bare, unpassivated (10-10) GaN, Si atom (in C4H13N2Si; bonded to H and 2 N, and to N of the surface) of reacted SiH(NMe2)3 (split into C4H13N2Si (on Ga and N) and C2H6N (on Ga)), at a coverage of 1.01/nm²
functional: r²SCAN on r²SCAN+rVV10 geometries
remark: other products may be lower
net Bader charge of the silicon atom in the ground state: 2.92 e
final-state Bader charge of Si, including the core-hole charge: 2.58 e
number of electrons gained by the adsorbate on core-hole formation from Bader analysis, which overestimates the charge transfer: 0.42

baddeleyite-type hafnia, $\mathrm{La_{Hf}}$-$\mathrm{Cu_{i}}$ pair, spin magnetic moments of 1 and 0 μB in charge states -1 and -2, respectively
functional: DFT-r2SCAN
remark: one charge is never the lowest (negative U); this method missed its lab check
transition level ε(-/2-) measured from the VBM: 3.98 eV
transition level ε(-/2-) measured down from the CBM: 0.60 eV

indium gallium zinc oxide [R3m], point defect $\mathrm{Ti_{Zn}}$, ordered model, q = +2, n$_{def}$ = 1×10²⁰ cm⁻³, without phonon-carrier scattering
functional: r²SCAN + T-matrix and Boltzmann transport
remark: this method missed its lab check on dopants that give free carriers; the defect's scattering is probably a little low; the real, disordered material conducts heat much less well
κ$_L$ ∥ c at 300 K: 15.5 W/(m·K)

SiBr2 adsorbed on Si-terminated HfSi(210) (axes b < c < a)
functional: optB88-vdW//rev-vdW-DF2
remark: the same calculation in rev-vdW-DF2 missed its lab check; some starts fell apart, so it may be short-lived
surface binding energy of the adsorbate, E$_b$ (negative if bound): -2.86 eV
formation energy referenced to gas-phase HBr, SiH$_4$ and H$_2$: -3.13 eV

F-covered ZrN(100) at a coverage of 14.3 F atoms/nm², starting from the clean surface, removal of one surface atom as ZrF(g), 0.84 nm^2 surface supercell
functional: RPBE//r²SCAN+rVV10
remark: not checked against measurements; a rebuilt layer, which a real surface needn't reach; an upper bound; the slab may be too thin
minimum removal energy over the sites sampled, any ligands coming from the surface: 7.14 eV

second intermediate in the aqueous cleavage of the Si-H bond of Si(SiH3)F2-H (a cluster model of silicon) by OH⁻ with N(CH3)4⁺, 3 further explicit waters, etchant at 1 mol/L, its parts already together, associative path; at this point: with the bond broken and a new group on the center
functional: ωB97M-V/SMD//B3LYP-D4
central Si atomic charge (IAO): 1.64 e
IAO charge on the leaving H: -0.63 e
new-bond Si–O Wiberg index: 0.86

4H-silicon carbide [P6$_3$mc], $\mathrm{P_{C}}$-$\mathrm{P_{Si}}$ pair, hexagonal C site plus cubic (k) Si site, M(q = +2) = 0 μ_B, M(q = +1) = 1 μ_B
functional: HISS
remark: one charge is never the lowest (negative U); the pair isn't bound at some charges; such values missed their lab check
relaxation energy in charge state +2, from the equilibrium geometry of charge state +1: 0.85 eV
dimensionless Huang–Rhys coupling constant S for the defect relaxing in charge state +2 from its charge +1 geometry: 14
effective phonon energy ħΩ in charge state +2, along the +2/+1 configuration coordinate: 56 meV
effective phonon energy ħΩ in charge state +1, along the +2/+1 configuration coordinate: 46 meV
PL FWHM (0 K, hole capture, initial charge +1): 0.56 eV

α-cristobalite SiO2(101) with 4.9 single silanols per nm², band of the O-H stretch of weakly hydrogen-bonded OH bonded to Si (one mode per cell) at the reacting site before the step O-SiMe3* + SiH2(NEt2)2 → O-SiH2(NEt2)* + SiMe3(NEt2) (earlier: SiMe3(NMe2) binds at O-H and loses NMe2 as HNMe2), 1.6 nm² cell
functional: r²SCAN+rVV10
remark: such values missed their lab check in r2SCAN+rVV10
harmonic normal-mode frequency: 3695 cm⁻¹
harmonic freq. (deuterated, H → D): 2691 cm⁻¹